Computed values

According to r2SCAN, Al5InN6 [P31m] has a formation energy from the elements of -1.4 eV/atom.